At the rev-vdW-DF2 level, SiH$_{2}$I* on Si-precovered Ni-terminated δ-Ni$_{2}$Si(100) (cell axes ordered b < a < c, 13.4 Si per nm²) (A = 1.05 nm²) (remark: the surface itself rearranges) shows a minimum Si(ads)-Si(surf) bond distance of 2.35 Å, a length of the Si–H bond in the adsorbed state of 1.49 Å and a length of the Si–I bond in the adsorbed state of 2.49 Å.
According to rev-vdW-DF2, cyclo[CH(SiI$_{3}$)CHCHCHCH]* on Si-terminated HfSi(210) (b < c < a setting) has a minimum Si(ads)-Si(surf) bond distance of 2.44 Å, a shortest adsorbate-to-substrate I–Hf bond distance of 2.92 Å, a shortest adsorbate-to-substrate C–Hf bond distance of 2.62 Å, a r$_{max}$(I–Si), adsorbate-internal bonds of 2.93 Å, a length of the Si–C bond in the adsorbed state of 1.99 Å and a largest C-C bond length inside the adsorbate of 1.50 Å.
At the rev-vdW-DF2 level, SiH$_{2}$CH$_{3}$ adsorbed on the silicon-terminated (112) face of tetragonal MoSi$_{2}$ already covered with 5.6 iodine atoms per square nanometer (A = 1.24 nm²) (remark: the layer rearranges into a higher form than its reference, and a lower one may exist; the search may have missed a lower arrangement of the layer) shows a minimum Si(ads)-Si(surf) bond distance of 2.49 Å, a shortest adsorbate-to-substrate Si–Mo bond distance of 2.57 Å, a shortest adsorbate-to-substrate H–Si bond distance of 1.66 Å, a length of the C–H bond in the adsorbed state of 1.10 Å, a length of the C–Si bond in the adsorbed state of 1.88 Å and a r$_{max}$(Si–H), adsorbate-internal bonds of 1.68 Å.
According to rev-vdW-DF2, cyclo[C(CH$_{3}$)(Si)CHCHCHCH] adsorbate on Si-terminated ZrSi$_{2}$(021), Miller indices for c < a < b has a minimum Si(ads)-Si(surf) bond distance of 2.39 Å, a shortest adsorbate-to-substrate Si–Zr bond distance of 2.90 Å, a largest C-C bond length inside the adsorbate of 1.52 Å and a length of the C–Si bond in the adsorbed state of 2.01 Å.